Calculated properties

When Cd3ZnTe4 in P3m1 is calculated with PBEsol, the B0 is 43 GPa.

When Ba2HgGe in Fm-3m is calculated with PBEsol, the ν_VRH is 0.247, the polycrystalline P-wave velocity is 2.924 km/s, the shear sound speed (polycrystalline) is 1.694 km/s, the θD from elastic constants is 175.2 K and the mean Fermi speed is 3.615 10⁵ m/s.

We ran LDA+SOC on Cd2PtAg in P4/mmm (at the lattice parameters of Mg2PtAg) and found that its near-Fermi-level density of states (DOS, window half-width ≈ 0.2 eV) is 0.362 states/eV per atom.

When Mg2HfO4 in C2/m is calculated with r²SCAN+D3(BJ) (remark: without LO-TO splitting), the ω_max(Γ) is 743 cm⁻¹.

We ran r2SCAN on bismuth niobate in I41/a and found that its hole conductivity effective mass (directional harmonic mean) is 1.263 m₀.

We ran LDA on magnesium orthosilicate in Fd-3m and found that its one-third of the trace of the high-frequency dielectric tensor is 3.031, its long-wavelength index of refraction (isotropic average) is 1.741 and its optical anisotropy Δn (ne − no) is 0.000. Experimentally, Mg2SiO4 (forsterite) has a refractive index of 1.67 (at 589 nm, single value for birefringent crystal). Experimentally, Mg2SiO4 (forsterite, Pnma) has a size of the birefringence of 0.035 (at 589 nm, gamma minus alpha).

We ran LDA on Ni6BSi2 in P-62m and found that its near-Fermi-level density of states (DOS, window half-width ≈ 0.2 eV) is 0.455 states/eV per atom.

When Ba3CaSe4 in Cmmm is calculated with GLLB-SC (remark: doubtful), the electron effective mass m* is 0.44 m₀.

When V3Te in Pm-3n is calculated with LDA, the lowest optical phonon frequency at Γ (imaginary shown as negative) is 125.2 cm⁻¹.

We ran r²SCAN-L on WTaC2 in Pmm2 and found that its volume is 11.1 A^3/atom.

When Mn3CuN in P-4m2 is calculated with AM05, the near-Fermi-level density of states (DOS, window half-width ≈ 0.4 eV) is 0.860 states/eV per atom and the largest local spin magnetic moment μ_spin is 2.431 μ_B. Experiment gives Mn3CuN (tetragonal, P4/mmm) an ordered moment of 1.12 μB (for Mn, Mn III site, approximate).

We ran HSE06 on KMg2BO3Cl2 in R32 and found that its ΔEf is -2.50 eV atom⁻¹.

We ran r2SCAN on Cs2RbGaF6 in C2/m and found that its volume is 19.2 A^3/atom.

When SrIrZn in P-6m2 is calculated with HSE06, the volume is 23.1 A^3/atom.

When HfSeH2 in Pmn21 (-1% uniaxial strain along [100]) is calculated with r2SCAN, the energy difference ΔE with respect to the unstrained lattice is 0.837 meV per atom and the uniaxial stress σ (positive in tension) is -2.256 GPa.

When ZrTiPt2Si2 in P-4m2 (-4.5% biaxial strain in the (001) plane, other dimensions held) is calculated with sX-LDA, the theoretical Eg^dir is 1.296 eV, the energy difference ΔE with respect to the unstrained lattice is 102.4 meV per atom and the average of the two in-plane principal stresses (tension taken as positive) is -22.79 GPa.